DFT results

A neutral copper-on-zirconium antisite (site 2 of 2) in CuGaZr (space group #44) (24-atom supercell) was studied in r2SCAN, where its mean radial displacement of the defect's first coordination shell (positive outward) equals -0.015 Å and its maximum change in position of a host atom equals 0.086 Å.

A neutral arsenic vacancy defect in AsGa2In2P3 (space group #42) (32-atom supercell) was studied in r2SCAN+D3(BJ), where its M_tot per cell equals 1 Bohr magnetons and its largest single-site spin moment (m_max) equals 0.104 Bohr magnetons.

Within r2SCAN, an oxygen-for-fluorine substitution (site 6 of 6) in a sheet of CuF12V2 (x_O = 8.33%) is found to have a M_tot per cell of 2 Bohr magnetons and a largest single-site spin moment (m_max) of 1.139 Bohr magnetons.

Within r2SCAN, the (110) B6Ba surface (space group #221) (9.0 Å slab) is found to have a surface energy of 2.76 J/m².

Within HSE12s, the (001) CdHgTe2 surface (space group #62) (12.0 Å slab) is found to have a calculated smallest direct gap of 1.495 eV.

Within r2SCAN, the (11-20) As2PdY2 surface (space group #186) (6.4 Å slab) is found to have a calculated smallest direct gap of 0.173 eV.

Within SevenNet-0 (machine-learned potential), Al2CuRu3 (space group #164) is found to have an atomic volume of 13.6 Å³ per atom.

A neutral carbon vacancy defect (next to 6 Hf) in C5Hf2Nb2V (space group #166) (40-atom supercell) was studied in PBEsol, where its density of electronic states g(E) within roughly 0.4 eV on either side of the Fermi level equals 0.375 states/eV per atom.

Within HSE06, AuRbS2 (space group #127) is found to have an E_f of -0.62 eV per atom.

Lu4SnGe3O14 (space group R-3m) was studied in HSE06 (remark: doubtful: it includes the strain energy of another functional's geometry), where its E_mix (ref. Lu2Sn2O7 and Lu2Ge2O7, both Fd-3m) equals 2.924 meV atom⁻¹.

Within r2SCAN, a tellurium-for-antimony substitution (site 3 of 3) in As3In8Sb5 (space group #2) (x_Te = 10%) is found to have a density of electronic states g(E) within roughly 0.4 eV on either side of the Fermi level of 0.490 states/eV per atom.

Within vdW-DF, Cr3Fe2Ir4 (space group #71) (remark: not the ground state; doubtful) is found to have a density of electronic states g(E) within roughly 0.4 eV on either side of the Fermi level of 1.062 states/eV per atom, a spin polarization near the Fermi level of -9.30 % and a largest single-site spin moment (m_max) of 2.484 Bohr magnetons.

Within PBEsol+SOC, the (001) surface of PuSi (space group Pnma) (5.6 Å film) is found to have a surface energy of 1.56 J/m².

Within HLE17, a neutral selenium vacancy defect (site 2 of 2) in Hf5S8Se2 (space group #156) (45-atom supercell) (remark: doubtful: the moment doesn't fit the electron count, so bands are partly filled on this k-mesh) is found to have a M_tot per cell of 1.781 Bohr magnetons and a largest single-site spin moment (m_max) of 0.471 Bohr magnetons.

Br substituting for Te in TaMo3Se7Te (space group P3m1) (1 in 4) was studied in optB88-vdW (remark: doubtful: the cells may differ in a second way, such as a distortion that only some of them made, so their differences needn't come from the stated change), where its density of electronic states g(E) within roughly 0.4 eV on either side of the Fermi level equals 0.280 states/eV per atom.

B2Ir3Pu (space group #191) was studied in optB88-vdW+SOC, where its density of electronic states g(E) within roughly 0.4 eV on either side of the Fermi level equals 1.346 states/eV per atom, its largest single-site spin moment (m_max) equals 0.074 Bohr magnetons and its highest atom-resolved orbital moment mL in absolute value equals 0.031 Bohr magnetons.

Within HSE06, the (11-20) CoIr surface (space group #187) (5.3 Å slab) is found to have a work function of 4.77 eV.

Within HSE06, the (010) Ag3CaGa3 surface (space group #11) (8.7 Å slab) (remark: doubtful: it includes the strain energy of another functional's geometry) is found to have a surface energy of 0.73 J/m².

the (001) FrTe2V surface (space group #15) (5.6 Å slab) was studied in PBEsol, where its valence band maximum below the vacuum level equals 4.37 eV.

The (001) surface of ScNbGe (space group P4/nmm) (14.8 Å film) was studied in PBEsol, where its calculated bandgap energy equals 0.00 eV.

Within HSE06, a cobalt-for-manganese substitution (site 2 of 2) in CaMn2O6Sn (space group #146) (substituted fraction x = 1/8) is found to have an a-axis lattice constant of 5.247 Å, a unit-cell parameter c of 14.51 Å, a ⟨dNN⟩ (dopant site, 6-fold coordination) of 2.180 Å and a lattice volume change on a per-atom basis of -0.739 %.

Within HSEsol, the (110) Hf2MoRu surface (space group #123) (4.6 Å slab) (remark: doubtful: it includes the strain energy of another functional's geometry) is found to have a surface energy of 2.40 J/m².

Within HSE06, the (100) N5Ta4 surface (space group #87) (6.8 Å slab) is found to have a calculated bandgap energy of 0.00 eV.

Within r2SCAN, the (100) surface of Cd2HgS3 (space group Cmc21) (12.4 Å film) is found to have an electron affinity of 4.52 eV.

Within r2SCAN+rVV10, a neutral nitrogen vacancy defect (site 3 of 8) in Ga3InN8Sc4 (space group #156) (48-atom supercell) (remark: doubtful: the moment doesn't fit the electron count, so bands are partly filled on this k-mesh) is found to have a M_tot per cell of 0.875 Bohr magnetons and a largest single-site spin moment (m_max) of 0.067 Bohr magnetons.

Within MS1, the (001) PdScY surface (space group #62) (12.5 Å slab) is found to have a density of electronic states g(E) within roughly 0.2 eV on either side of the Fermi level of 1.182 states/eV per atom.

the (11-20) Al3As3InP surface (space group #160) (6.1 Å slab) was studied in HISS, where its electron affinity equals 4.76 eV.

Within r2SCAN+SOC, the (10-11) AlB2-type B2Ta surface (16.6 Å slab) is found to have a work function of 4.41 eV. As measured, B2Ta (P6/mmm) has a work function of 4.06 eV (extrapolated to 0 K from linear high-temperature dependence).

Within HSE06, a neutral boron-on-iridium antisite in B4HfIr3 (space group #176) (32-atom supercell, elemental reference states) (remark: doubtful: it includes the strain energy of another functional's geometry) is found to have an E_f of 3.19 eV.

Within HSE06, BS9Zn8 (space group #160) (far configuration) is found to have a calculated max. energy gap near EF of 3.188 eV and a calculated E_gap (HOMO-LUMO) of 0.000 eV.

LaCr2Si2C (space group P4/mmm) was studied in PBEsol, where its atomic volume equals 14.1 Å³ per atom.

Within r2SCAN+D3(BJ)-ATM, Hg substituting for Ga in ZrCu2Ga (space group Fm-3m) (1 in 8) (remark: doubtful) is found to have a substitutional energy of 0.53 eV.